First-principles data

formula, system, functional, remark, "energy change from the stoichiometric interface (relative to F2 at 0 K, uncorrected) [eV per F added]"
hexagonal wurtzite Al0.67Sc0.33N(0001) slab between the Ti-terminated (111) surfaces of two TiN electrodes shorted together, "8 cation planes thick, ordered alloy with zigzag chains of the rarer cation, rock-salt TiN strained to fit the film, single domain, with 1/3 F added for each outermost cation at its top interface, polarized toward the top interface", PBEsol on r2SCAN+rVV10 geometries, not checked against measurements; the electrode is strained by up to 5.6%; includes any change in the interface's reconstruction, -4.11